When hexagonal FeHf6Zn2 in P-62m is calculated with r²SCAN, the hafnium 5d density of states at the Fermi energy per eV per hafnium atom is 1.18, the iron 3d density of states at the Fermi energy per eV per iron atom is 0.71 and the zinc 3d density of states at the Fermi energy per eV per zinc atom is 0.031. We ran r²SCAN on Ga4Se3 in Pnnm and found that its density of states effective mass for electrons is 0.23 m0, its conduction-band effective DOS at 300 K is 2.8e+18 cm⁻³, its ΔE to next CB is 0.25 eV, its effective mass (holes) is 0.44 m0, its m*_DOS,h is 0.74 m0 and its effective density of states in the valence band at 300 K is 1.6e+19 cm⁻³. When tetragonal Ga3SiSr2Zn4 in P-4m2 is calculated with r²SCAN, the unscreened intraband plasma energy is 5.41 eV, the lowest principal unscreened plasma frequency is 4.03 eV, the energy of the lowest plasmon mode is 12.48 eV, the −Re(ε)/Im(ε) at a wavelength of 633 nm is 0.08, the opaque-surface solar absorptance α_sol is 37 % and the T_vis of a 10 nm film is 26 %. When tetragonal As2Li2MgZn in P-4m2 is calculated with HSE, the calculated smallest direct gap is 1.80 eV and the calculated band-gap energy (incl. SOC) is 1.72 eV. We ran r²SCAN+rVV10 shifted to the HSE06 gap on triclinic Ga2S2Te2Zn in P1 and found that its real part of the refractive index at 589 nm with the electric field 8° off the a axis is 2.87, its index of refraction at 39° to the b-axis for a wavelength of 589 nm is 2.94 and its 589 nm refractive index for polarization 32° off the c-axis is 3.13. We ran r²SCAN on tetragonal AsMn2Pd9 in P4/mmm and found that its electronic density of states at the Fermi level N(E_F) is 0.68 per eV per atom. When tetragonal La3Mo2N6 in I4/mmm is calculated with r²SCAN (remark: elastically unstable), the elastic constant C11 is 185 GPa, the elastic constant C12 is 285 GPa, the elastic constant C13 is 99.6 GPa, the elastic constant C33 is 274 GPa, the elastic constant C44 is 68.9 GPa and the elastic constant C66 is 116 GPa. When orthorhombic Ir2RuZr3 in Cmmm is calculated with r²SCAN, the bulk resistivity times mean free path along the axis where the product is largest is 15.0 ×10⁻¹⁶ Ω m². We ran r²SCAN on monoclinic FLaO4Ru in C2/m and found that its ΔE_hull is 94 meV atom⁻¹, its cohesive energy of the solid is 5.45 eV per atom and its density is 4.23 g cm⁻³. We ran r²SCAN+rVV10 on monoclinic C12H10Na2O6P2 in C2/c and found that its elastic constant C46 is 0.7 GPa. We ran r²SCAN+rVV10 on triclinic Ba2Bi4Sn3 in P-1 and found that its ε_2 at 3 eV excluding the intraband (Drude) term is 12 and its ε_2 at 5 eV excluding the intraband (Drude) term is 5.4. When Eu2Pt3Si5 in Ibam is calculated with r²SCAN, the DOS at the Fermi level (SOC included) is 0.56 per eV per atom. When rhombohedral CaSe5Y4 in R-3m is calculated with r²SCAN, the V_zz(Ca) is -0.10 ×10²¹ V/m², the (V_xx − V_yy)/V_zz at the Ca site is 0.00, the magnitude of C_Q(Ca) is 0.102 MHz and the maximum calcium nuclear quadrupole resonance (NQR) frequency is 0.022 MHz. We ran r²SCAN on LaIrPtAl2 in P4/nmm and found that its unscreened intraband plasma energy is 3.92 eV, its lowest principal unscreened plasma frequency is 3.22 eV, its energy of the lowest plasmon mode is 14.32 eV, its −Re(ε)/Im(ε) at a wavelength of 633 nm is 0.11, its opaque-surface solar absorptance α_sol is 43 % and its T_vis of a 10 nm film is 26 %. We ran r²SCAN shifted to the HSE06 gap on monoclinic O6PuRb5 in C2/m and found that its refractive index extrapolated to infinite wavelength is 1.86, its high-frequency relative permittivity is 3.47, its index of refraction at 589 nm is 1.93, its birefringence in the long-wavelength limit is 0.019, its birefringence at a wavelength of 589 nm is 0.023 and its Abbe coefficient is 14. When monoclinic CoCu2F9 in C2/m is calculated with r²SCAN+U, the Cu 3d PDOS per atom integrated over occupied states is 8.6, the copper 3d band centre (filled states only, valence band top at zero) is -3.30 eV, the Co 3d PDOS per atom integrated over occupied states is 6.6, the cobalt 3d band centre (filled states only, valence band top at zero) is -4.43 eV, the F 2p PDOS per atom integrated over occupied states is 5.6 and the fluorine 2p band centre (filled states only, valence band top at zero) is -2.14 eV. We ran r²SCAN+rVV10 on monoclinic AtCl2Y in C2/m and found that its magnitude of C_Q(Cl) is 7.94 MHz and its maximum chlorine nuclear quadrupole resonance (NQR) frequency is 4.17 MHz. When tetragonal AgCu2F8La in I-4 is calculated with r²SCAN+U, the ΔE_hull is 93 meV atom⁻¹ and the density is 5.22 g cm⁻³. When Ba3EuIr2O9 in C2/c is calculated with HSE, the calculated bandgap energy is 0.30 eV. When orthorhombic GaInLaSn in Pmmm is calculated with r²SCAN, the reflectance at 450 nm is 65 %, the reflectance at 550 nm is 72 %, the reflectance at 633 nm is 74 % and the reflectance at 650 nm is 73 %. When cubic Rh2Sm in Fd-3m is calculated with r²SCAN, the electronic density of states at the Fermi level N(E_F) is 0.43 per eV per atom. We ran r²SCAN on orthorhombic BaNiS3Zr in Cmcm and found that its Ba 5p PDOS per atom integrated over occupied states is 6.0, its band center ε_5p − E_F of occupied Ba states is -13.88 eV, its Ni 3d PDOS per atom integrated over occupied states is 8.9, its band center ε_3d − E_F of occupied Ni states is -1.63 eV, its Zr 4d PDOS per atom integrated over occupied states is 2.9 and its S 3p PDOS per atom integrated over occupied states is 4.9. We ran r²SCAN+rVV10 on tetragonal Ag2MgSnTe4 in I-42m and found that its mean Bader basin volume V_Bader of Ag is 25.3 Å3, its mean Bader basin volume V_Bader of Mg is 8.0 Å3, its mean Bader basin volume V_Bader of Sn is 26.4 Å3 and its mean Bader basin volume V_Bader of Te is 44.9 Å3. When monoclinic ClI3Tc in C2/m is calculated with r²SCAN+rVV10, the nearest-neighbour Tc–Cl distance is 2.33 Å and the nearest-neighbour Tc–I distance is 2.67 Å. When Sr2LaPaP4 in P2/m is calculated with r²SCAN+rVV10, the electron effective mass along a direction 3° from [101] is 0.30 m0, the electron effective mass along b is 0.35 m0 and the electron effective mass along a direction 3° from [10−1] is 1.6 m0. We ran r²SCAN on orthorhombic MnS3Sr2 in Pnma and found that its B/G is 1.72, its longitudinal elastic wave velocity (v_l) is 4.92 km s⁻¹, its shear wave velocity is 2.81 km s⁻¹, its Debye-averaged speed of sound is 3.13 km s⁻¹, its T_D is 322 K and its minimum lattice thermal conductivity κ_min is 0.70 W/m-K. When triclinic FeMg2O6Te in P1 is calculated with r²SCAN+U, the ΔE_hull is 61 meV atom⁻¹, the density is 5.03 g cm⁻³ and the ΔH_f (incl. SOC) is -2.072 eV per atom. When tetragonal FeIn2Te4 in I-42m is calculated with r²SCAN+rVV10, the energy offset ΔE to the next same-spin valence band is 0.27 eV. We ran r²SCAN on trigonal Gd6MnS14Si2 in P3 and found that its S 3p PDOS per atom integrated over occupied states is 4.7 and its sulfur 3p band centre (filled states only, valence band top at zero) is -2.91 eV. We ran r²SCAN on rhombohedral B2BaGa2O7 in R32 and found that its ΔE_hull is 55 meV atom⁻¹, its cohesive energy of the solid is 5.85 eV per atom and its density is 3.63 g cm⁻³. When rhombohedral Au9BiCa2 in R-3m is calculated with r²SCAN, the electronic density of states at the Fermi level N(E_F) is 0.25 per eV per atom. We ran r²SCAN on monoclinic Ba2KO6W in P21/c and found that its total spin magnetic moment with spin-orbit coupling is 1.00 μB per formula unit.